Computed values

| compound | symmetry | system | theory | volume per atom [Å³ per atom] |
|---|---|---|---|---|
| C$_{4}$H$_{4}$Cl$_{2}$ | P$\bar{1}$, triclinic | 1.5 GPa | HSE06+D3 | 12.2 |
| ordered Rb$_{0.5}$K$_{0.5}$C | P$\bar{1}$, triclinic | - | PBEsol | 26.4 |